formula, case, method, remark, result
"AlN(10-10), with one F on each top Al and one H on each top N, after adsorbing 6.5 HF per nm²", surface area of 0.93 nm² per cell, r2SCAN+rVV10, "a rebuilt layer, which a real surface needn't reach", "mean Bader charge before the modification, lifted surface Al bonded to 1 F of the added atoms 2.53 e; mean Bader charge after the modification, lifted surface Al bonded to 1 F of the added atoms 2.60 e; average length of the intact Al–N back bonds before surface modification (lifted surface Al bonded to 1 added F) 1.893 Å; average post-modification Al–N bond distance over the unbroken backbonds of lifted surface Al coordinated to 1 added F 2.034 Å"
"initially bare Cu(100), after adsorbing 3.9 O per nm²", 1.01 nm² cell, r2SCAN+rVV10, -, "mean net atomic charge (Bader) before modification, surface Cu that gains 1 added O neighbours -0.02 e; mean atoms-in-molecules (AIM) Bader charge after the modification for surface Cu having 1 added O in its coordination shell 0.25 e; average initial length of the Cu–Cu back bonds left unbroken by the modification, for surface Cu atoms that bond to 1 added O 2.499 Å; mean Cu–Cu back-bond length after modification, intact back bonds of surface Cu bonded to 1 added O 2.521 Å"
"reconstructed fluorinated monoclinic ZrO₂(-111) surface bearing F, after adsorption of 1.5 HF/nm²", surface area of 1.33 nm² per cell, r2SCAN+rVV10, -, "mean net atomic charge (Bader) before modification, surface O that gains 1 added H neighbours -1.27 e; mean atoms-in-molecules (AIM) Bader charge after the modification for surface O having 1 added H in its coordination shell -1.32 e; starting mean length of the surviving O–Zr back bonds at surface O to which 1 added H will be bonded 2.093 Å; average backbond length to Zr after the modification for surface O bound to 1 of the added H (intact backbonds only) 2.243 Å"
clean Ir(111) surface after uptake of 5.2 Cl atoms/nm², surface area of 0.76 nm² per cell, r2SCAN+rVV10, -, "mean net atomic charge (Bader) before modification, surface Ir that gains 1 added Cl neighbours -0.07 e; mean atoms-in-molecules (AIM) Bader charge after the modification for surface Ir having 1 added Cl in its coordination shell 0.07 e; average initial length of the Ir–Ir back bonds left unbroken by the modification, for surface Ir atoms that bond to 1 added Cl 2.699 Å; mean Ir–Ir back-bond length after modification, intact back bonds of surface Ir bonded to 1 added Cl 2.697 Å"
"aminated monoclinic HfO₂(001) slab (bridging NH₂: 3.8 nm⁻², bridging OH: 3.8 nm⁻²) with 7.6 HF nm⁻² adsorbed", surface area of 1.05 nm² per cell, r2SCAN+rVV10, "a rebuilt layer, which a real surface needn't reach; the starting surface has a lower form", "mean net atomic charge (Bader) before modification, surface O that gains 1 added H neighbours -1.29 e; mean atoms-in-molecules (AIM) Bader charge after the modification for surface O having 1 added H in its coordination shell -1.28 e; starting mean length of the surviving O–Hf back bonds at surface O to which 1 added H will be bonded 1.999 Å; average backbond length to Hf after the modification for surface O bound to 1 of the added H (intact backbonds only) 2.151 Å"
H-capped Si₀.₅Ge₀.₅(100)-(2×1) (one H per dimer atom) after uptake of 2.4 HF per nm², surface area of 1.23 nm² per cell, r2SCAN+rVV10, "a rebuilt layer, which a real surface needn't reach; one random arrangement of the alloy", "mean net atomic charge (Bader) before modification, surface Ge that gains 1 added H neighbours 0.09 e; mean atoms-in-molecules (AIM) Bader charge after the modification for surface Ge having 1 added H in its coordination shell 0.45 e; mean length of the intact back bonds to Ge, Si before the modification (surface Ge bonded to 1 H of the added atoms) 2.412 Å; mean length of the intact back bonds to Ge, Si after the modification (surface Ge bonded to 1 H of the added atoms) 2.385 Å"
"a rearranged form of fluorinated rutile TiO2(110), with terminal F and bridging F, after adsorbing 7.0 HF per nm²", 1.15 nm² cell, r2SCAN+rVV10, "a rebuilt layer, which a real surface needn't reach; sensitive to the slab's thickness", "mean Bader charge before the modification, lifted surface O bonded to 2 H of the added atoms -1.18 e; mean Bader charge after the modification, lifted surface O bonded to 2 H of the added atoms -1.22 e; average length of the intact O–Ti back bonds before surface modification (lifted surface O bonded to 2 added H) 1.922 Å; average post-modification O–Ti bond distance over the unbroken backbonds of lifted surface O coordinated to 2 added H 2.083 Å"
"Cl-covered Si(100) at 13.5 Cl atoms/nm², starting from the clean p(2×2) buckled-dimer surface", surface area of 1.18 nm² per cell, r2SCAN+rVV10, "a rebuilt layer, which a real surface needn't reach", "mean net atomic charge (Bader) before modification, surface Si that gains 1 added Cl neighbours 0.17 e; mean atoms-in-molecules (AIM) Bader charge after the modification for surface Si having 1 added Cl in its coordination shell 0.66 e; average initial length of the Si–Si back bonds left unbroken by the modification, for surface Si atoms that bond to 1 added Cl 2.375 Å; mean Si–Si back-bond length after modification, intact back bonds of surface Si bonded to 1 added Cl 2.362 Å"
"initially bare α-quartz SiO2(0001), closed by siloxane bridges, after adsorbing 4.9 HBr per nm²", 1.44 nm² cell, r2SCAN+rVV10, "a rebuilt layer, which a real surface needn't reach", "mean net atomic charge (Bader) before modification, surface O that gains 1 added H neighbours -1.67 e; mean atoms-in-molecules (AIM) Bader charge after the modification for surface O having 1 added H in its coordination shell -1.47 e; starting mean length of the surviving O–Si back bonds at surface O to which 1 added H will be bonded 1.609 Å; average backbond length to Si after the modification for surface O bound to 1 of the added H (intact backbonds only) 1.605 Å"
"fluorine-covered rutile SnO₂(110) carrying 4.7 terminally bound and 4.7 bridge-bonded F per nm², onto which 6.2 HF per nm² have been adsorbed", surface area of 1.29 nm² per cell, r2SCAN+rVV10, "a rebuilt layer, which a real surface needn't reach; sensitive to the slab's thickness", "mean net atomic charge (Bader) before modification, surface Sn that gains 1 added F neighbours 2.65 e; mean atoms-in-molecules (AIM) Bader charge after the modification for surface Sn having 1 added F in its coordination shell 2.67 e; starting mean length of the surviving Sn–O back bonds at surface Sn to which 1 added F will be bonded 2.089 Å; average backbond length to O after the modification for surface Sn bound to 1 of the added F (intact backbonds only) 2.069 Å"
"HF-covered MgO(100) (11.4 HF/nm², initially bare)", surface area of 1.41 nm² per cell, r2SCAN+rVV10, "a rebuilt layer, which a real surface needn't reach", "mean Bader charge before the modification, lifted surface O bonded to 1 H of the added atoms -1.74 e; mean Bader charge after the modification, lifted surface O bonded to 1 H of the added atoms -1.47 e; average length of the intact O–Mg back bonds before surface modification (lifted surface O bonded to 1 added H) 2.098 Å; average post-modification O–Mg bond distance over the unbroken backbonds of lifted surface O coordinated to 1 added H 2.025 Å"
"initially bare amorphous InGaZnO4, after adsorbing 7.7 HBr per nm²", 1.16 nm² cell, r2SCAN+rVV10, "a rebuilt layer, which a real surface needn't reach; one patch of a glass that a learned potential made", "mean net atomic charge (Bader) before modification, surface O that gains 1 added H neighbours -1.25 e; mean atoms-in-molecules (AIM) Bader charge after the modification for surface O having 1 added H in its coordination shell -1.28 e; mean length of the intact back bonds to Ga, In, Zn before the modification (surface O bonded to 1 H of the added atoms) 1.952 Å; mean length of the intact back bonds to Ga, In, Zn after the modification (surface O bonded to 1 H of the added atoms) 2.032 Å"
"Br-substituted, initially bare wurtzite ZnO(10-10) (6.0 O nm⁻² removed, 2 Br added per O removed)", surface area of 1.34 nm² per cell, r2SCAN+rVV10, -, "mean Bader charge before the modification, lifted surface Zn bonded to 3 Br of the added atoms 1.24 e; mean Bader charge after the modification, lifted surface Zn bonded to 3 Br of the added atoms 1.11 e"
clean Ni(111) surface after uptake of 19.2 Cl atoms/nm², surface area of 0.62 nm² per cell, r2SCAN+rVV10, "a lower structure may exist; a rebuilt layer, which a real surface needn't reach", "mean net atomic charge (Bader) before modification, surface Ni that gains 2 added Cl neighbours -0.04 e; mean atoms-in-molecules (AIM) Bader charge after the modification for surface Ni having 2 added Cl in its coordination shell 0.37 e; average initial length of the Ni–Ni back bonds left unbroken by the modification, for surface Ni atoms that bond to 2 added Cl 2.444 Å; mean Ni–Ni back-bond length after modification, intact back bonds of surface Ni bonded to 2 added Cl 2.547 Å"
clean Ag(100) surface after uptake of 6.0 Cl atoms/nm², surface area of 1.33 nm² per cell, r2SCAN+rVV10, -, "mean net atomic charge (Bader) before modification, surface Ag that gains 2 added Cl neighbours -0.02 e; mean atoms-in-molecules (AIM) Bader charge after the modification for surface Ag having 2 added Cl in its coordination shell 0.24 e; average initial length of the Ag–Ag back bonds left unbroken by the modification, for surface Ag atoms that bond to 2 added Cl 2.870 Å; mean Ag–Ag back-bond length after modification, intact back bonds of surface Ag bonded to 2 added Cl 2.883 Å"
"RuAl(110) slab, initially bare, with I surface coverage of 12.0 atoms per square nanometre", surface area of 1.00 nm² per cell, r2SCAN+rVV10, "a rebuilt layer, which a real surface needn't reach; r2SCAN+rVV10's magnetism here may be an artefact", "mean Bader charge before the modification, lifted surface Ru bonded to 5 I of the added atoms -1.83 e; mean Bader charge after the modification, lifted surface Ru bonded to 5 I of the added atoms -0.22 e"